Simulation summary

Crystal & Symmetry & Theory & Remark & Formation energy [eV per atom] \\
\hline
Sc4HfTiO10 & Amm2 & SCAN & doubtful: it includes the strain energy of another functional's geometry & -3.82 \\
ZrPd$_2$Cu intermetallic & Pmmn & MACE-MPA-0 (machine-learned potential) & - & -0.61 \\